Computed values

Ir$_\text{Ta}$ in GaTa$_{2}$C MAX phase [P6$_{3}$/mmc] (1-in-16 replacement) was studied in MACE-MPA-0 (machine-learned potential), where its substitutional energy equals 2.12 eV.
Ga$_\text{Si}$ in SnZn$_{2}$SiN$_{4}$ [Pmn2$_{1}$] (1-in-4 replacement) was studied in r²SCAN+rVV10, where its substitutional energy equals 3.75 eV.